| Crystal | Space group | Case | Theory | Remark | Result | measured |
|---|---|---|---|---|---|---|
| ordered In<sub>0.6</sub>Ga<sub>0.4</sub>Sb | C2, monoclinic | (100) facet, 5.0 Å film | PBE | doubtful: it includes the strain energy of another functional's geometry | surface energy 0.51 J m-2 | - |
| 4Ha-NbSe<sub>2</sub> | - | sheet, 1 layer | r²SCAN | - | N(E) within ~0.2 eV of E<sub>F</sub> 0.909 states/eV per atom | - |
| Ta2O5 | Cmmm | - | PBE | - | theoretical largest energy gap near the Fermi level 2.056 eV; theoretical HOMO-LUMO gap 2.056 eV | Ta2O5 (phase not stated): band gap = 3.9 eV |
| wurtzite HgTe | - | (10-10) facet, 8.0 Å film | r²SCAN | - | E<sub>vac</sub> − E<sub>CBM</sub> 4.15 eV | HgTe (F-43m): electron affinity = 5.5 eV |
| HfSnSi<sub>2</sub>O<sub>8</sub> | I-4m2, tetragonal | - | PBE0 | - | theoretical band gap 5.41 eV | - |
| GeS<sub>2</sub>-II | - | (110) facet, 13.8 Å film | HSE06@PBE | - | valence band maximum below the vacuum level 7.41 eV | - |
| ordered Sn<sub>0.5</sub>Ge<sub>0.5</sub>O<sub>2</sub> | Pmn2<sub>1</sub>, orthorhombic | (010) facet, 9.3 Å film | r²SCAN | - | E<sub>vac</sub> − E<sub>CBM</sub> 6.58 eV | - |
| GaBAs<sub>2</sub> | P3m1, trigonal | (11-20) facet, 5.6 Å film | PBE | - | surface energy 0.38 J m-2 | - |